DFT results

At the r2SCAN+rVV10 level, the etch step (*NH)2(*O)SiF + HF(g) + HF(g) → (*NH)(*O)SiF2···*NH2 + HF(g) (HF adding across the Si-N back bond, with a second HF as the proton's relay; NH in place of two of the site's O neighbours) on hydroxylated low-cristobalite SiO2(101) with 4.9 non-geminal silanols per nm² (1.63 nm^2 surface supercell) (remark: the saddle covers only a later part of the step) shows a qTS(Si) of the reacting atom (Bader) of 3.29 e and a qTS(N) of the reacting atom (Bader) of -1.77 e.